DFT results

* hexagonal Y10Ge3Si3 in P-62m: DFT (r2SCAN) density 4.95 g/cm³, energy above competing phases 0 meV/atom, cohesive energy 5.03 eV/atom, states at Fermi level 0.50 per eV per atom
* hexagonal SrTl2 in P6_3/mmc: optB86b-vdW density 8.79 g/cm³, energy above competing phases -10 meV/atom, states at Fermi level 0.26 per eV per atom
* A15 Nb3Rh: DFT (r2SCAN) density 9.29 g/cm³, energy above competing phases -28 meV/atom, cohesive energy 6.50 eV/atom, states at Fermi level 0.56 per eV per atom
* W in Im-3m: DFT (r2SCAN) density 19.11 g/cm³, energy above competing phases -3 meV/atom, states at Fermi level 0.38 per eV per atom; vs experiment: density 19.3 g/cm³ (cubic)
* tetragonal In2SnTe in I-42d: DFT (r2SCAN) density 5.41 g/cm³, energy above competing phases 3 meV/atom, cohesive energy 2.82 eV/atom, states at Fermi level 0.00 per eV per atom
* monoclinic Sb2I2F11 in C2: r2SCAN+rVV10 density 4.56 g/cm³, energy above competing phases 6 meV/atom, cohesive energy 3.33 eV/atom, states at Fermi level 0.18 per eV per atom; vs experiment: Sb2I2F11 (phase not stated): density 3.92 g/cm³ (X-ray density, single crystal X-ray diffraction)
* spinel CdSc2Se4: DFT (r2SCAN) density 4.80 g/cm³, energy above competing phases -4 meV/atom, cohesive energy 4.38 eV/atom
* Lu3AlO6 in Cmc21: r2SCAN+rVV10 density 8.83 g/cm³, energy above competing phases 31 meV/atom, cohesive energy 7.23 eV/atom
* chalcopyrite CdSiAs2 in I-42d: DFT (r2SCAN) density 5.03 g/cm³, energy above competing phases -48 meV/atom, cohesive energy 3.07 eV/atom; vs experiment: density 5.12 g/cm³ (chalcopyrite, X-ray density, X-ray diffraction)
* tetragonal Sc4MgIn3 in I4/mmm, spin polarisation off: DFT (r2SCAN) density 5.09 g/cm³, cohesive energy 3.57 eV/atom, states at Fermi level 1.008 per eV per atom
* famatinite-type InGa3P4 in I-42m: DFT (r2SCAN) density 4.32 g/cm³, energy above competing phases 15 meV/atom, cohesive energy 3.53 eV/atom
* Hf2ZrN4 in Cmcm: r2SCAN+rVV10 density 10.05 g/cm³, energy above competing phases -9 meV/atom, cohesive energy 7.44 eV/atom